Computed values

compound, space group, case, theory, remark, result
YScO3, Pnma, -, r²SCAN, -, binding energy Eb of the Frohlich hole polaron 231 meV; electron polaron binding energy (Fröhlich model) 344 meV
SrAg2GeSeS3, P1, -, r²SCAN, without LO-TO splitting, ω_max(Γ) 385 cm-1
monoclinic N2STe2Y4, C2/m, T/K = 600, r²SCAN, -, ω at 50% κph accumulation (100 nm grains) 69 cm-1; ω at 90% κph accumulation (100 nm grains) 219 cm-1
orthorhombic CaGe2O5, -, hole carriers, r²SCAN with spin–orbit coupling, "The holes are so heavy that they may hop rather than move in bands, which the calculation assumes", thermopower at 900 K for a doping level of 1e+18 cm⁻³ 895 μV K⁻¹; thermopower at 900 K for a doping level of 1e+19 cm⁻³ 697 μV K⁻¹; thermopower at 900 K for a doping level of 1e+20 cm⁻³ 498 μV K⁻¹; thermopower at 900 K for a doping level of 1e+21 cm⁻³ 300 μV K⁻¹
orthorhombic LiNa3O7P2, C222_1, -, r²SCAN, -, frequency of the most intense IR-active phonon 1105 cm-1; integrated intensity of the strongest infrared absorption band 988 km/mol; total intensity of the IR-active modes 6130 km/mol; max. polar LO freq. 1199 cm-1
orthorhombic BaGe2Li, Pnma, -, r²SCAN with spin–orbit coupling, "The undoped crystal's own electrons and holes change the coefficient by 10 μV/K or more up to 10²¹ per cm³ at 300 K, up to 10²¹ at 600 K and up to 10²¹ at 900 K, and the second set's often at heavier doping and lower temperature too. Those values hang on the overlap, and on giving electrons and holes the same relaxation time. r2SCAN can close a real gap. HSE06 gives these bands no gap", undoped conductivity σ along lattice vector a divided by scattering time τ at 300 K 260 ×10¹⁸ per Ω m s; undoped conductivity σ along lattice vector a divided by scattering time τ at 600 K 260 ×10¹⁸ per Ω m s; undoped conductivity σ along lattice vector a divided by scattering time τ at 900 K 260 ×10¹⁸ per Ω m s; b-axis electrical conductivity per relaxation time σ/τ of the undoped material at 300 K 230 ×10¹⁸ per Ω m s; b-axis electrical conductivity per relaxation time σ/τ of the undoped material at 600 K 230 ×10¹⁸ per Ω m s; b-axis electrical conductivity per relaxation time σ/τ of the undoped material at 900 K 230 ×10¹⁸ per Ω m s
wurtzite-derived Mg2N3P, -, hole carriers, PBEsol on HSE06 bands, -, carrier drift mobility (300 K) 26 cm² V⁻¹ s⁻¹; weighted mobility μw at 300 K 96 cm² V⁻¹ s⁻¹; carrier diffusion coefficient at 300 K 0.67 cm²/s; momentum relaxation time at 300 K 19 fs; acoustic-mode share of the electrical resistance to the nearest 5 per cent 30; transport effective mass at 300 K 1.3 mₑ
CdBeSe2, I-42d, -, HSE06, -, optical dielectric constant 5.99; index of refraction (n) 2.45; Δn 0.082; sub-bandgap reflectance 0.176; clamped-ion polarisability 13.2 Å³ per formula unit